Computed values

[r²SCAN] Ca2GaTaO6 (P21/c), at 300 K: phonon thermal conductivity in the a direction inside one 100 nm grain = 4.2 W m⁻¹ K⁻¹, lattice thermal conductivity κ_L of an individual 100 nm crystallite along the b axis = 4.0 W m⁻¹ K⁻¹, c-axis κ_ph within one 100 nm crystallite = 4.2 W m⁻¹ K⁻¹
[r2SCAN+U] NiCr₂GeO₆ (R3), at 600 K: lattice component of thermal conductivity (κ_l) = 10 W m⁻¹ K⁻¹, monoisotopic lattice thermal conductivity = 11 W m⁻¹ K⁻¹, lattice thermal conductivity including grain-boundary scattering (100 nm grains) = 6.7 W m⁻¹ K⁻¹, lattice component of thermal diffusivity = 2.7 mm²/s, heat capacity at constant volume (C_v) = 3.90 MJ/(m³ K), heat-capacity-weighted relative anharmonic linewidth (% of phonon frequency) = 2.0
[r²SCAN] lead carbonate chloride (P4/mbm): F_vib including zero-point energy at 50 K = 64 meV/atom, F_vib including zero-point energy at 100 K = 58 meV/atom, F_vib including zero-point energy at 200 K = 37 meV/atom, F_vib including zero-point energy at 298 K = 7 meV/atom, F_vib including zero-point energy at 600 K = -120 meV/atom, F_vib including zero-point energy at 1000 K = -344 meV/atom
[r2SCAN+SOC] SrAgScTe₃ (P2₁/m), electrons (remark: The undoped crystal's own electrons and holes change the coefficient by 10 μV/K or more up to 10¹⁸ per cm³ at 600 K and up to 10¹⁹ at 900 K, and the second set's often at heavier doping and lower temperature too. Those values hang on the gap, and on giving electrons and holes the same relaxation time. r2SCAN usually makes a gap too narrow. HSE06 gives these bands a gap of 0.81 eV): Seebeck coefficient α for a doping density of 1e+18/cm³ at room temperature = -450 μV/K, Seebeck coefficient α for a doping density of 1e+19/cm³ at room temperature = -257 μV/K, Seebeck coefficient α for a doping density of 1e+20/cm³ at room temperature = -94 μV/K, Seebeck coefficient α for a doping density of 1e+21/cm³ at room temperature = -22 μV/K